Crystal  Space group  expt.  Functional  Remark  Result
ZnTi2Mg  P4mm  -  PBEsol  -  formation enthalpy -0.06 eV per atom
In4Al3P7  R3m  -  PBEsol  doubtful  low-frequency dielectric constant 12.3
InAl3N2As2  P3m1  -  r2SCAN+SOC  -  DOS within ~0.2 eV of EF 0.071 states/eV per atom
Au2Pt3  P-3m1  -  MS0  -  DOS within ~0.2 eV of EF 0.903 states/eV per atom
In5N2P2Sb  R3m  -  PBEsol  without LO-TO splitting  highest optical phonon frequency at Γ 515 1/cm
FeSc3O  Pm-3m  -  LDA  -  formation enthalpy -1.33 eV per atom
Bi2AsN  P4/mmm  -  HSE06  without LO-TO splitting  highest optical phonon frequency at Γ 130 1/cm
bismuth selenide bromide (BiSeBr)  R3m  BiSeBr (Pnma): optical gap = 1.5 eV (light polarised E parallel to c)  DD-r2SCANH  -  theoretical VBM–CBM gap 2.03 eV